hexagonal Ti3GaC2 in P63/mmc, single platinum impurity atom / r2SCAN / dissolution energy of platinum: -0.96 eV / E_sol(Pt) at the solubility limit: 0.51 eV / change in supercell volume due to one Pt atom: -0.3 Å3
inverse Heusler Fe2CoGa, single platinum impurity atom / r2SCAN / dissolution energy of platinum: -1.28 eV / E_sol(Pt) at the solubility limit: 0.32 eV / change in supercell volume due to one Pt atom: 5.6 Å3